Simulation summary

Crystal & Space group & Case & Method & Remark & Surface energy γ [J/m2] \\
\hline
HfTi2C2N (110) surface & #107 & film 4.4 angstroms in thickness & HSE03+SOC & doubtful: it includes the strain energy of another functional's geometry & 1.69 \\
ZrTa2NbN4 (11-20) surface & #187 & film 4.5 angstroms in thickness & DFT-PBEsol & - & 2.74 \\
Pb4Cd2Se5Te & P-3m1 & (10-10) surface, 11.0 Å film & rVV10 & doubtful: it includes the strain energy of another functional's geometry & 0.59 \\
Sc2RuNi (110) surface & #123 & film 9.0 angstroms in thickness & DFT-PBEsol & - & 1.95 \\